Calculated properties

[r2SCAN+rVV10] hydroxylated (101) surface of α-cristobalite SiO2, 4.9 OH nm⁻², all single silanols, reaction O-SiH(NMe2)2* + N2O → O-Si(NMe2)2(OH)* + N2 (oxidant's insertion; following O-H* + SiH(NMe2)3 → O-SiH(NMe2)2* + HNMe2; the grafted Si is bonded to one O of the surface), periodic surface cell, 1.63 nm²: transition-state interatomic distance of the Si–O bond made in the reaction = 2.72 angstrom, transition-state interatomic distance of the H–O bond made in the reaction = 1.42 angstrom, R(Si-H) in the transition-state geometry, bond broken = 1.58 angstrom, R(O-N) in the transition-state geometry, bond broken = 1.52 angstrom, lower bound on the imaginary vibrational wavenumber of the transition state = 957 cm^-1